r2SCAN+rVV10 gives the band of the Si-O stretch of OH bonded to Si (the lower in wavenumber of 2 such; one mode per cell) at the reacting site after the step O-SiH2I* + H2O → O-SiH2(OH)* + HI (earlier: SiH2I2 binds at O-H and loses I as HI) on (101)-oriented alpha-cristobalite SiO2 with 4.9 Q3 Si-OH surface sites per nm² (1.6 nm² cell) (remark: such values missed their lab check in r2SCAN+rVV10; the product may have lower forms) an ω_harm of 871 1/cm.
DFT (r2SCAN) gives a Te substitutional neighboring N at an interstitial site (Te_Si–N_i) in c-Si (charge +1, Cs symmetry, local vibrational mode: the 2nd highest of 3) a harmonic vibrational wavenumber of 682 1/cm, a harmonic wavenumber for a supercell of 64 lattice sites with single-k-point sampling of 692 1/cm, a harmonic vibrational frequency with the defect's ¹⁴N replaced by ¹⁵N of 668 1/cm and a wavenumber ν̃ in the harmonic approximation (Si-30 replacing one Si-28 atom 1.74 Å away from the defect's N) of 677 1/cm.